Simulation summary

Formula & Symmetry & Case & Theory & Remark & Result \\
\hline
PtSnSe$_4$ & C2/m & - & PBE+D3(BJ) & - & D(E) averaged from about 0.2 eV below to about 0.2 eV above E$_F$ 0.126 states/eV per atom \\
WTaO$_4$ & Cmmm & (010)-oriented surface, 3.5 Å thick film & r²SCAN & doubtful & D(E) averaged from about 0.2 eV below to about 0.2 eV above E$_F$ 0.439 states/eV per atom \\
CoTa$_2$ & I4/mcm & (101)-oriented surface, 3.8 Å thick film & GGA-PBEsol & - & D(E) averaged from about 0.2 eV below to about 0.2 eV above E$_F$ 1.245 states/eV per atom \\
L12 Cu3Au & Pm-3m & - & optB86b-vdW & - & D(E) averaged from about 0.2 eV below to about 0.2 eV above E$_F$ 0.297 states/eV per atom; mean carrier speed at the Fermi energy 8.634 10⁵ m/s \\